First-principles data

## Sc3Zr4Tc16Zn (space group P3m1), spin-orbit: if heavy
linear response in r²SCAN results
electron-phonon coupling λ in r2SCAN, with any correction for spin-orbit coupling: 1.37